Within G₀W₀@HSE06, perovskite NiKF3 (start: HSE06) is found to have a G₀W₀(HSE06) fundamental gap of 8.85 eV, a minimum spin-conserving direct band gap (HSE06+G0W0) of 8.87 eV, a splitting between majority- and minority-spin conduction band edges in HSE06-based G0W0 of 0.00 eV and a VBM spin splitting (G0W0, HSE06 starting point) of 0.00 eV. When NiKF3 (Pm-3m) is measured, the band gap is 6.2 eV (cubic perovskite, approximate value).
NaCrO2 [I-4] (start: HSE06) was studied in G₀W₀@HSE06, where its G₀W₀(HSE06) fundamental gap equals 2.84 eV, its minimum spin-conserving direct band gap (HSE06+G0W0) equals 3.17 eV, its splitting between majority- and minority-spin conduction band edges in HSE06-based G0W0 equals 0.39 eV and its VBM spin splitting (G0W0, HSE06 starting point) equals 3.30 eV.